First-principles data

NbCrGaC [P63mc, #186], (11-20) facet, film thickness 4.5 Å; HSE06; vacuum work function: 3.76 eV
Sc4AuGa3 [Pmm2], neutral Sc interstitial, 32-atom cell; PBEsol; near-Fermi-level density of states (DOS, window half-width ≈ 0.4 eV): 0.801 states/eV per atom
CrRh2 [Cmcm, #63], (0 1 0) facet, film thickness 20.5 Å; r2SCAN+rVV10; near-Fermi-level density of states (DOS, window half-width ≈ 0.2 eV): 1.107 states/eV per atom
HfZr3N2 [P-3m1, #164], neutral zirconium interstitial, simulation box of 36 atoms; PBEsol; near-Fermi-level density of states (DOS, window half-width ≈ 0.4 eV): 0.687 states/eV per atom
Pt2S3Se, 2D sheet; HSEsol; electron affinity: 4.35 eV
B3N2As [P3m1], neutral B-on-As antisite (site 1 of 2), 48-atom cell; r2SCAN+rVV10; near-Fermi-level density of states (DOS, window half-width ≈ 0.4 eV): 0.064 states/eV per atom
V15Co [Cmmm, #65], neutral vanadium vacancy (site 2 of 7), simulation box of 32 atoms; SOGGA; near-Fermi-level density of states (DOS, window half-width ≈ 0.4 eV): 1.497 states/eV per atom
2H-barium nickelate [P63/mmc, #194], europium on the barium site, 1 out of 6; PBEsol; cell parameter a: 5.524 Å; unit-cell parameter c: 4.808 Å; change in average atomic volume: -1.563 %
Bi2LaAlO6 [R3, #146]; HSE06; ΔE_mix vs. R3c BiAlO3 and R3c BiLaO3: 122.8 meV atom⁻¹
ThCr2Si2-type BaRu2As2, neutral ruthenium vacancy, 25-atom supercell, referenced to the pure elements; PBEsol; defect formation enthalpy ΔHf: 1.16 eV
manganese ditelluride [Pa-3, #205], iron on the manganese site, 1 out of 8; PBEsol (remark: doubtful); cell parameter a: 6.285 Å; average distance from the dopant site to its 6 nearest neighbors: 2.567 Å; change in average atomic volume: -0.292 %
ZrInSn [Cmcm, #63], (0 0 1) facet, film thickness 6.2 Å; r2SCAN+SOC; near-Fermi-level density of states (DOS, window half-width ≈ 0.2 eV): 0.680 states/eV per atom
SrAgTaS4 [P21/m], (100) surface, 11.8 Å film; PBEsol; ionization potential: 5.77 eV
LaZnC [C2/m, #12], gold on the zinc site, 1 out of 8; r²SCAN; substitution energy E_sub: -0.84 eV
Y3BiO7 [P-1], Hf substituting for Bi (site 2 of 2), 1 in 4; r²SCAN; calculated highest occupied to lowest unoccupied eigenvalue gap: 0.935 eV
Ti2SiAs3 [P-4m2], neutral Si vacancy, 24-atom cell, from the pure elements; SevenNet-l3i5 (machine-learned potential); defect formation enthalpy ΔHf: 0.02 eV
ScZr2Al [P4/mmm, #123], manganese on the zirconium site, 1 out of 16; PBEsol; substitution energy E_sub: 1.11 eV
Ti5Rh3 [P63/mcm, #193], neutral rhodium vacancy, simulation box of 32 atoms; optB88-vdW; near-Fermi-level density of states (DOS, window half-width ≈ 0.4 eV): 1.312 states/eV per atom
HfNbNiSi2 [C2/m, #12], (0 1 0) facet, film thickness 5.7 Å; r2SCAN+rVV10; calculated E_gap: 0.00 eV
LaFeSn3 [I4mm]; PBEsol; near-Fermi-level density of states (DOS, window half-width ≈ 0.4 eV): 0.597 states/eV per atom
PdNi5 [P-62m]; SevenNet-0 (machine-learned potential) (remark: without LO-TO splitting); highest phonon wavenumber at q = 0 (without LO–TO splitting): 279 cm-1
Sc4CN [C2/m, #12]; PBEsol; E_form: -0.97 eV atom⁻¹
CrMo2CN2 [P-6m2, #187]; PBEsol; near-Fermi-level density of states (DOS, window half-width ≈ 0.4 eV): 0.561 states/eV per atom
Sc3SeS2 [Immm, #71]; r2SCAN+SOC; near-Fermi-level density of states (DOS, window half-width ≈ 0.4 eV): 0.546 states/eV per atom
IrNi3CuAl5 [P4mm], (110) surface, 4.1 Å film; r²SCAN; near-Fermi-level density of states (DOS, window half-width ≈ 0.2 eV): 0.541 states/eV per atom
TiMo2Si2C5 [R3m, #160], vanadium on the titanium site, 1 out of 4; r2SCAN+SOC (remark: doubtful: it includes the strain energy of another functional's geometry); substitution energy E_sub: 0.36 eV
YSc2Ir3 [P4/mmm, #123], (1 0 1) facet, film thickness 12.3 Å; r²SCAN; average nearest-neighbour interatomic distance: 2.727 Å; slab thickness between the outermost nuclei: 11.14 Å; smallest interatomic separation: 2.590 Å
Sc5Se4S [I4/m, #87]; r2SCAN+SOC; volume per atom: 19.9 Å^3/atom
ScMnRuSi2 [I-4m2, #119], (1 0 0) facet, film thickness 3.9 Å; r²SCAN; vacuum work function: 4.15 eV
Cd3B2O6 [P-1, #2], neutral boron vacancy (site 1 of 2), simulation box of 44 atoms; r²SCAN (remark: doubtful); calculated widest band gap in the vicinity of the Fermi level: 1.059 eV
Zr2TiMnS6 [R3, #146], neutral manganese-on-zirconium antisite defect (site 1 of 2), 30-atom supercell, referenced to the pure elements; PBEsol; defect formation enthalpy ΔHf: 2.95 eV
CdHg6Te7 [P1], neutral Cd-on-Hg antisite (site 4 of 6), 28-atom cell, from the pure elements; PET-OMat-S (machine-learned potential); defect formation enthalpy ΔHf: -0.58 eV